Calculated properties

crystal	symmetry	theory	result
trigonal Ti3Fe2Co	P-3m1, #164	r2SCAN	elastic stiffness constant C11 258 GPa; elastic stiffness constant C12 82.0 GPa; elastic stiffness constant C13 88.0 GPa; elastic stiffness constant C33 253 GPa; elastic stiffness constant C44 94.6 GPa; elastic stiffness constant C14 8.8 GPa
monoclinic La2NiSi	P2_1/m, #11	r2SCAN	elastic stiffness constant C44 6.9 GPa; elastic stiffness constant C55 9.3 GPa; elastic stiffness constant C66 23.4 GPa; elastic stiffness constant C15 -0.4 GPa; elastic stiffness constant C25 -1.2 GPa; elastic stiffness constant C35 -6.6 GPa
tetragonal Fe5Pt4	I4/mmm, #139	r2SCAN	elastic stiffness constant C11 297 GPa; elastic stiffness constant C12 128 GPa; elastic stiffness constant C13 189 GPa; elastic stiffness constant C33 264 GPa; elastic stiffness constant C44 82.9 GPa; elastic stiffness constant C66 58.7 GPa
monoclinic Li2ZnGeO4	Pc, #7	r2SCAN	elastic stiffness constant C46 1.0 GPa
tetragonal Sc4MgRu3	P4/mmm, #123	r2SCAN	elastic stiffness constant C11 188 GPa; elastic stiffness constant C12 99.6 GPa; elastic stiffness constant C13 75.5 GPa; elastic stiffness constant C33 172 GPa; elastic stiffness constant C44 43.9 GPa; elastic stiffness constant C66 70.2 GPa
Rb5AgO2S	P4/mmm	r²SCAN+rVV10	elastic stiffness constant C11 47.8 GPa; elastic stiffness constant C12 8.1 GPa; elastic stiffness constant C13 16.1 GPa; elastic stiffness constant C33 63.0 GPa; elastic stiffness constant C44 6.3 GPa; elastic stiffness constant C66 6.8 GPa
monoclinic ordered La4Sb1.5As1.5	C2, #5	r²SCAN+rVV10	elastic stiffness constant C11 101 GPa; elastic stiffness constant C12 35.7 GPa; elastic stiffness constant C13 47.2 GPa; elastic stiffness constant C22 112 GPa; elastic stiffness constant C23 33.9 GPa; elastic stiffness constant C33 95.2 GPa
monoclinic YCuGe2	P2_1/m, #11	r2SCAN	elastic stiffness constant C46 16.3 GPa
monoclinic RhSnTe	P2_1/c, #14	r2SCAN	elastic stiffness constant C46 -21.4 GPa
tetragonal ZnGa2Te4	I-42m, #121	r²SCAN+rVV10	elastic stiffness constant C11 59.7 GPa; elastic stiffness constant C12 34.6 GPa; elastic stiffness constant C13 26.4 GPa; elastic stiffness constant C33 56.9 GPa; elastic stiffness constant C44 28.8 GPa; elastic stiffness constant C66 37.0 GPa
monoclinic Ca8Pt2In	C2/m, #12	r2SCAN	elastic stiffness constant C44 14.8 GPa; elastic stiffness constant C55 20.5 GPa; elastic stiffness constant C66 2.2 GPa; elastic stiffness constant C15 -1.3 GPa; elastic stiffness constant C25 -0.6 GPa; elastic stiffness constant C35 -0.1 GPa
tetragonal NdNi2Ge2	I4/mmm, #139	r2SCAN	elastic stiffness constant C11 219 GPa; elastic stiffness constant C12 63.5 GPa; elastic stiffness constant C13 90.7 GPa; elastic stiffness constant C33 176 GPa; elastic stiffness constant C44 55.8 GPa; elastic stiffness constant C66 44.0 GPa
monoclinic Ti3Ni7As4	C2/m, #12	r2SCAN	elastic stiffness constant C46 1.5 GPa
tetragonal LaRhPdGe2	P4/nmm, #129	r2SCAN	elastic stiffness constant C11 197 GPa; elastic stiffness constant C12 85.5 GPa; elastic stiffness constant C13 105 GPa; elastic stiffness constant C33 172 GPa; elastic stiffness constant C44 61.6 GPa; elastic stiffness constant C66 58.0 GPa
La3MgAlS7	P63	r2SCAN	elastic stiffness constant C11 110 GPa; elastic stiffness constant C12 35.6 GPa; elastic stiffness constant C13 45.9 GPa; elastic stiffness constant C33 67.1 GPa; elastic stiffness constant C44 37.0 GPa
triclinic La3PdAg	P-1, #2	r2SCAN	elastic stiffness constant C44 12.8 GPa; elastic stiffness constant C55 7.9 GPa; elastic stiffness constant C66 11.9 GPa; elastic stiffness constant C14 2.6 GPa; elastic stiffness constant C15 -0.9 GPa; elastic stiffness constant C16 1.8 GPa
tetragonal BaPdInSn2	I4mm, #107	r2SCAN	elastic stiffness constant C11 97.1 GPa; elastic stiffness constant C12 29.9 GPa; elastic stiffness constant C13 45.5 GPa; elastic stiffness constant C33 93.3 GPa; elastic stiffness constant C44 26.8 GPa; elastic stiffness constant C66 25.4 GPa
Ag2ZnSiS4	Pmn21	r2SCAN	elastic stiffness constant C44 15.6 GPa; elastic stiffness constant C55 18.5 GPa; elastic stiffness constant C66 15.9 GPa
spinel MnSc2S4	-	r2SCAN	elastic stiffness constant C11 104 GPa; elastic stiffness constant C12 62.7 GPa; elastic stiffness constant C44 37.8 GPa
RhGe	Pnma	r2SCAN	elastic stiffness constant C11 336 GPa; elastic stiffness constant C12 138 GPa; elastic stiffness constant C13 134 GPa; elastic stiffness constant C22 159 GPa; elastic stiffness constant C23 158 GPa; elastic stiffness constant C33 271 GPa
orthorhombic Ta3Ru5	Cmmm, #65	r2SCAN	elastic stiffness constant C11 387 GPa; elastic stiffness constant C12 227 GPa; elastic stiffness constant C13 236 GPa; elastic stiffness constant C22 400 GPa; elastic stiffness constant C23 208 GPa; elastic stiffness constant C33 402 GPa
NbVSe4	P-6m2	r²SCAN+rVV10	elastic stiffness constant C11 143 GPa; elastic stiffness constant C12 47.4 GPa; elastic stiffness constant C13 9.2 GPa; elastic stiffness constant C33 46.1 GPa; elastic stiffness constant C44 9.4 GPa
orthorhombic Sc2Mo4Al3C3	Cmcm, #63	r2SCAN	elastic stiffness constant C44 95.9 GPa; elastic stiffness constant C55 96.7 GPa; elastic stiffness constant C66 114 GPa
C11H10N2O2S2	P-1	r²SCAN+rVV10	elastic stiffness constant C24 3.9 GPa; elastic stiffness constant C25 0.1 GPa; elastic stiffness constant C26 5.8 GPa; elastic stiffness constant C34 -2.6 GPa; elastic stiffness constant C35 -5.3 GPa; elastic stiffness constant C36 2.7 GPa